Zn2SbPI2 (No. 6) was studied in r²SCAN+D3(BJ) (remark: doubtful: it includes the strain energy of another functional's geometry), where its energy of mixing from ZnSbI and ZnPI in the Cmcm structure equals 9.585 meV/atom.